Calculated properties

Crystal  System  Functional  Remark  Result
nitrogen incorporated in place of oxygen in a low-density amorphous InGaZnO4 network (mass density 5.24 g/cm³)  at an O site originally bonded to Ga at 1.82 Å, Zn at 1.90 Å, In at 2.11 Å  DD-PBE0  a learned potential made the glass; not checked against measurements, and a related check on crystals missed; one site in one model; includes a lasting rearrangement of the glass  reaction energy ΔE for V_O (charge 0) + ½N2 → filled site (charge -1) with EF at the conduction band minimum (negative if favourable) -0.33 eV; reaction energy ΔE for V_O (charge +2) + ½N2 → filled site (charge -1) with EF at the conduction band minimum (negative if favourable) -2.28 eV
F on O's site in amorphous In-Ga-Zn oxide (In:Ga:Zn = 4:2:3)  mean over sites  r2SCAN  a learned potential made the glass; not checked against measurements  reaction energy ΔE for V_O (charge 0) + ½F2 → filled site (charge +1) with EF at the conduction band minimum (negative if favourable) -4.89 eV
Cl_O in amorphous In-Ga-Zn-O (In:Ga:Zn = 2:1:2)  at an O site originally bonded to Zn at 2.01 Å, In at 2.08 Å, In at 2.19 Å, In at 2.24 Å  HSE06  a learned potential made the glass; not checked against measurements; one site in one model  reaction energy ΔE for V_O (charge 0) + ½Cl2 → filled site (charge +1) with EF at the conduction band minimum (negative if favourable) -1.31 eV; reaction energy ΔE for V_O (charge +2) + ½Cl2 → filled site (charge +1) with EF at the conduction band minimum (negative if favourable) -2.62 eV
Cl_O defect in a-Ga-Zn-O (Ga/Zn = 2/1)  at an O site originally bonded to Ga at 1.84 Å, Ga at 1.86 Å, Ga at 1.87 Å  HSE06 (relaxed in HSE06)  a learned potential made the glass; not checked against measurements; one site in one model  reaction energy ΔE for V_O (charge 0) + ½Cl2 → filled site (charge +1) with EF at the conduction band minimum (negative if favourable) -0.62 eV; reaction energy ΔE for V_O (charge +2) + ½Cl2 → filled site (charge +1) with EF at the conduction band minimum (negative if favourable) -2.49 eV
N occupying the oxygen site in a-In2O3  at an O site originally bonded to In at 2.07 Å, In at 2.08 Å, In at 2.14 Å  HSE06  a learned potential made the glass; not checked against measurements, and a related check on crystals missed; one site in one model  reaction energy ΔE for V_O (charge 0) + ½N2 → filled site (charge -1) with EF at the conduction band minimum (negative if favourable) 1.53 eV; reaction energy ΔE for V_O (charge +2) + ½N2 → filled site (charge -1) with EF at the conduction band minimum (negative if favourable) 2.61 eV
F_O in amorphous In-Ga-Zn-O (In:Ga:Zn = 3:2:1)  at an O site originally bonded to Ga at 1.89 Å, Zn at 1.94 Å, In at 2.18 Å, In at 2.49 Å  HSE06  a learned potential made the glass; not checked against measurements; one site in one model  reaction energy ΔE for V_O (charge 0) + ½F2 → filled site (charge +1) with EF at the conduction band minimum (negative if favourable) -4.65 eV; reaction energy ΔE for V_O (charge +2) + ½F2 → filled site (charge +1) with EF at the conduction band minimum (negative if favourable) -4.69 eV
N_O in amorphous In-Ga-Zn-O (In:Ga:Zn = 2:1:3)  at an O site originally bonded to In at 2.10 Å, In at 2.10 Å, Zn at 2.17 Å, In at 2.26 Å  r2SCAN  a learned potential made the glass; not checked against measurements, and a related check on crystals missed; one site in one model  reaction energy ΔE for V_O (charge 0) + ½N2 → filled site (charge -1) with EF at the conduction band minimum (negative if favourable) 0.73 eV; reaction energy ΔE for V_O (charge +2) + ½N2 → filled site (charge -1) with EF at the conduction band minimum (negative if favourable) 1.94 eV
F_O defect in a-In-Zn-O (In/Zn = 1/3)  at an O site originally bonded to Zn at 1.93 Å, Zn at 1.96 Å, In at 2.17 Å, Zn at 2.19 Å  DD-PBE0  a learned potential made the glass; not checked against measurements; one site in one model  reaction energy ΔE for V_O (charge 0) + ½F2 → filled site (charge +1) with EF at the conduction band minimum (negative if favourable) -4.70 eV; reaction energy ΔE for V_O (charge +2) + ½F2 → filled site (charge +1) with EF at the conduction band minimum (negative if favourable) -4.62 eV
N_O in amorphous In-Ga-Zn-O (In:Ga:Zn = 1:4:1)  at an O site originally bonded to Ga at 1.82 Å, Ga at 2.03 Å, Ga at 2.18 Å, In at 2.34 Å  HISS  a learned potential made the glass; not checked against measurements, and a related check on crystals missed; one site in one model  reaction energy ΔE for V_O (charge 0) + ½N2 → filled site (charge -1) with EF at the conduction band minimum (negative if favourable) -1.25 eV; reaction energy ΔE for V_O (charge +2) + ½N2 → filled site (charge -1) with EF at the conduction band minimum (negative if favourable) -2.57 eV
N on O's site in amorphous In-Ga-Zn oxide (In:Ga:Zn = 10:1:1)  at an O site originally bonded to In at 2.07 Å, In at 2.10 Å, In at 2.16 Å  DD-PBE0  a learned potential made the glass; not checked against measurements, and a related check on crystals missed; one site in one model  reaction energy ΔE for V_O (charge 0) + ½N2 → filled site (charge -1) with EF at the conduction band minimum (negative if favourable) 1.29 eV; reaction energy ΔE for V_O (charge +2) + ½N2 → filled site (charge -1) with EF at the conduction band minimum (negative if favourable) 1.37 eV
N on O's site in amorphous Ga-Zn oxide (Ga:Zn = 5:1)  at an O site originally bonded to Ga at 1.81 Å, Ga at 1.87 Å, Ga at 1.96 Å  DD-PBE0  a learned potential made the glass; not checked against measurements, and a related check on crystals missed; one site in one model  reaction energy ΔE for V_O (charge 0) + ½N2 → filled site (charge -1) with EF at the conduction band minimum (negative if favourable) -0.90 eV; reaction energy ΔE for V_O (charge +2) + ½N2 → filled site (charge -1) with EF at the conduction band minimum (negative if favourable) -3.66 eV
N_O in amorphous In-Ga-Zn-O (In:Ga:Zn = 2:1:1)  at an O site originally bonded to Ga at 1.84 Å, Zn at 1.86 Å, In at 2.14 Å  HSE06  a learned potential made the glass; not checked against measurements, and a related check on crystals missed; one site in one model  reaction energy ΔE for V_O (charge 0) + ½N2 → filled site (charge -1) with EF at the conduction band minimum (negative if favourable) 0.30 eV; reaction energy ΔE for V_O (charge +2) + ½N2 → filled site (charge -1) with EF at the conduction band minimum (negative if favourable) 0.81 eV